First-principles data

Compound & Space group & System & Functional & Remark & Result \\
\hline
polar o-phase HfO$_{2}$ with Zr replacing 50% of the cations plane by plane, in adjacent cation planes normal to its b axis & - & crossing pathway (O through the cation planes, via Pbcm), uniform ferroelectric switching in a Hf$_{16}$Zr$_{16}$O$_{64}$ supercell at zero stress & DFT-LDA & the same calculation in r2SCAN+rVV10 missed its lab check; real films switch at far lower fields & theoretical intrinsic coercivity from the steepest slope of the polarization-reversal path, forward 16.2 MV/cm; intrinsic coercive field from the maximum slope of the switching path, backward 16.2 MV/cm \\
Sn(NMe2)4 adsorbed on bare NiAl(110) & - & molecular adsorbate, areal density 1.08 nm⁻² & r2SCAN+rVV10 & partly dissociated, with a bond stretched by over 18% & net charge of the adsorbed species by Bader partitioning -1.26 e; adsorption-induced work function change -1.42 eV \\
polar Pca2₁ Hf$_{0.5}$Zr$_{0.5}$O$_{2}$ containing Ga on 6.25% of cation sites together with compensating O-site vacancies on 1.56% of O sites & - & in-plane lattice fixed to the polar phase's (111) plane at 0% biaxial strain, most stable orientation of this phase, one Hf$_{15}$Zr$_{15}$Ga$_{2}$O$_{63}$ special quasirandom structure & HSE06 on r2SCAN+rVV10 geometries & not checked against measurements & top of the occupied states relative to that of the polar orthorhombic Pca2_1 film, anion-aligned 0.00 eV; CBO with respect to the polar Pca21 film, aligned at the anions 0.00 eV \\
reaction HN(CH3)2* → N(CH3)2* + H* on Si-terminated ZrSi2(021) (axes c < a < b) & - & - & rev-vdW-DF2 & not checked against measurements & reaction energy with each species adsorbed separately -0.93 eV \\
β-Si3N4(0001) with 6.0 Cl and 6.0 NH per nm² & - & etch step (*N)2(*NH)SiCl + HF(g) + NH3(g) → (*N)2(*NH)SiF + HCl(g) + NH3(g) (HF replacing Cl, with NH3 as the proton's relay), 1.50 nm² cell & HSE06-D3(BJ)//r2SCAN+rVV10 & not checked against measurements & pre-reaction coadsorption energy of the two molecules (negative values indicate binding) -0.86 eV; E(separated products) − E(separated reactants) -0.46 eV \\
atomic H adsorbed on dried amorphous SiO2, with strained, exposed Si and 1.4 free OH per nm² & - & θ = 0.69 nm⁻² & r2SCAN+rVV10 & one small patch, and a learned potential made the glass; the surface is metastable, as it has a lower form; a bond of the surface opens & shortest bond from adsorbate H to surface O 0.96 angstrom \\
vacant Ga site with added H near the interface between amorphous SiO$_{2}$ and the amorphous InGaZnO$_{4}$ beneath it & - & in the amorphous InGaZnO$_{4}$, 2.6 Å away from interface 1 & DFT (r2SCAN) & one site in one model; not checked against measurements & E$_{bind}$ of H (isolated-atom reference, positive = stable against loss of the atom), same charge 0 with and without the atom 5.25 eV \\
NH$_{2}$NH on MeCp-covered Ir(111) (MeCp coverage 1.9 nm⁻²) & - & periodic surface cell of 1.61 square nanometres & rev-vdW-DF2 & this method missed its lab check on clean surfaces & ΔE$_{f}$ [NH$_{3}$(g)/H$_{2}$(g) reference] 0.87 eV \\
bixbyite In$_{2}$O$_{3}$ & No. 206 & Cu atom occupying an In lattice site, In site with S$_{6}$ symmetry, neutral charge state, 2 unpaired electrons & HSE06 (partly with r2SCAN force constants) + T-matrix and Boltzmann transport & the same calculation in r2SCAN missed its lab check; leaves out scattering by the defect's spin or reorientation & defect concentration for a 10% reduction in lattice thermal conductivity at 300 K 3.3e+20 cm^-3 \\
amorphous indium gallium zinc oxide with an atomic ratio of In:Ga:Zn = 4:2:3 & - & O atom (neighbours Ga at 1.93 Å (which has 5 O), Zn at 1.98 Å (4 O), In at 2.20 Å (6 O), In at 2.26 Å (5 O); 2.48 Å from the defect) at an O vacancy holding one H (charge +1; as H on metal; the missing O was bonded to 3 In and 1 Zn; nearest metals In at 2.1 Å, In at 2.3 Å, Zn at 2.3 Å, In at 2.4 Å and Zn at 3.2 Å) & LAK on r2SCAN geometries & such values missed their lab check; a learned potential made the glass; the sign means little, as η is near 1 & ¹⁷O quadrupolar coupling constant C_Q -2.31 MHz; EFG asymmetry parameter η 0.91 \\
gaseous Ru(OH)2 & - & name: dihydroxoruthenium & ωB97M-V without VV10//ωB97X-D3(BJ) & - & dipole moment μ 1.75 D \\
Pt & Fm-3m & F trapped at a vacancy, F next to 12 Pt, including the vacancy's formation, F taken from F2 gas & r2SCAN+rVV10 on rescaled r2SCAN geometries & not checked against measurements; run without spin, though r2SCAN would give the crystal moments & E$_{sol}$ (no ZPE) 0.25 eV; energy of dissolution (r2SCAN ZPVE included) 0.24 eV \\
freestanding HfO$_{2}$ membrane with (010) faces and 5 cation layers, derived from the polar oIII polymorph (Pca2_1) & - & bulk polarization along c, pristine surfaces & LDA on r2SCAN+rVV10 geometries & not checked against measurements & energy of the parent bulk crystal relative to the bulk monoclinic (P21/c) phase 48.6 meV per cation \\
zinc-blende GaAs & F-43m & interstitial H next to interstitial H, charge 0, Cs but nearly D2d symmetry, local vibrational mode: the 2nd highest of 4, mainly a rattling of the whole H2 molecule & DFT (r2SCAN) & - & kinetic energy distribution (KED) fraction for one of the two H atoms in the defect 0.54; fraction of the mode's kinetic energy on the other of the two defect H atoms 0.45; angle of the mode eigenvector to a ⟨100⟩ axis at one of the defect's two hydrogen atoms 21 ° \\
B4 ZnO & - & Zn monovacancy, total spin moment of 1 μB in the -1 charge state and 0 μB in the -2 charge state & DD-r2SCAN & such values missed their lab check & luminescence band width at 0 K for capture of an electron by the defect with charge -1 0.47 eV \\
wurtzite GaN & P63mc & interstitial Co, net spin 3 μB at charge +2 and 2 μB at charge +1 & hybrid DFT (HSE06) & such energies were too low in their lab check & vertical emission energy for radiative capture of an electron by the defect in charge state +2 1.48 eV; vertical photoionization energy for electron emission from charge state +1 2.70 eV; vertical optical emission energy, defect to valence band, charge +1 before capture 0.52 eV; vertical optical ionization energy, hole to the valence band, initial charge state +2 1.73 eV \\
reaction Co(Me-amd)2* → Co(CH3NC(CH3)NCH2)(Me-amd)* + H* on Co(0001) & - & Me-amd: N,N'-dimethylacetamidinate & rev-vdW-DF2 & this method missed its lab check & intrinsic activation energy of the surface step, from the adsorbed reactant 0.66 eV; transition-state energy relative to the gas-phase reactant -2.80 eV \\
AlHMe2 adsorbed on Si(100)-(2×1), with one Cl on each dimer atom & - & coverage 0.85 per nm², intact & HSE06-D3//r2SCAN+rVV10 & not checked against measurements; counts from the monomer, though the vapour can be largely dimers; at best metastable, as a reacted form is lower in r2SCAN+rVV10 & E$_{ad}$ (negative values indicate attraction to the surface) -0.49 eV \\
splitting of surface-bound SiH into hydrogen and silicon adatoms on the (111) face of rhodium already carrying 7.9 CO per square nanometer & - & periodic surface cell of 1.01 square nanometres & RPBE//rev-vdW-DF2 & the barrier may be too high, as the path starts above the reactants' lowest state; the clean surface's value is doubtful & coverage-induced shift of the transition-state energy from its clean-surface value, both relative to the gas phase 0.71 eV \\
low-density non-crystalline InGaZnO$_{4}$ (mass density 5.24 g/cm³) & - & Ga atom (neighbours O at 1.83, 1.83, 1.86 and 1.88 Å; nearest metal Ga at 2.97 Å; 3.51 Å from the defect) at interstitial H (charge +1; as a hydroxyl; nearest metals In at 2.6 Å, Zn at 2.6 Å, Ga at 2.7 Å, In at 2.8 Å and Zn at 2.8 Å) & DFT (r2SCAN) & such values missed their lab check; a learned potential made the glass & C_Q (e²qQ/h) of ⁷¹Ga 7.0 MHz; EFG asymmetry parameter η 0.58 \\
amorphous indium gallium zinc oxide with an atomic ratio of In:Ga:Zn = 1:1:2 & - & O atom (bonded to 1 In, 1 Ga and 1 Zn; 2.75 Å from the defect) at an O vacancy holding two H (charge +2; as one H on metal and a hydroxyl; the missing O was bonded to 1 In, 1 Ga and 2 Zn; nearest metals In at 2.0 Å, Zn at 2.2 Å, Zn at 2.4 Å, Ga at 2.6 Å and Zn at 3.5 Å) & HSE06 on r2SCAN geometries & such values missed their lab check; a learned potential made the glass; includes a lasting rearrangement of the glass; the sign means little, as η is near 1 & ¹⁷O quadrupolar coupling constant C_Q 3.53 MHz \\
a free-standing (001) film of 16 cation layers cut from rutile (P42/mnm) SnO2 & - & bare & one-shot HSE06 on r2SCAN+rVV10 orbitals and geometries & not checked against measurements; a one-shot gap may be too wide; the k-mesh can miss a band edge & EA (bulk band edge, mean of both faces) 4.60 eV \\
Cl on O's site in a stack of orthorhombic Hf0.5Zr0.5O2 between TiN(111) electrodes with 5.6 more O per nm² & - & 1.6 Å from the electrode's outer plane at interface 2, at a site bonded to 3 Ti + 1 Zr, 6.3×10¹³ per cm² & DFT (r2SCAN) & one site in one model & Bader electrons gained by the electrode from the defect 0.49; distance from the Cl atom to its nearest bonded neighbour, Ti 2.43 angstrom; q$_{B}$(Cl), the net Bader charge -0.82 e \\
amorphous In-Zn-O with In:Zn = 5:1 & - & In atom (bonded to 6 O; to 5 O without the defect; 3.30 Å from the defect) at an O vacancy holding one H (charge +1; as H on metal; the missing O was bonded to 3 In and 1 Zn; nearest metals In at 2.0 Å, Zn at 2.5 Å, In at 2.6 Å, In at 2.8 Å and In at 3.0 Å) & HSE06 on r2SCAN geometries & such values missed their lab check, which had only other elements; a learned potential made the glass; the sign means little, as η is near 1 & ¹¹⁵In nuclear quadrupole coupling constant (C_Q) 243 MHz \\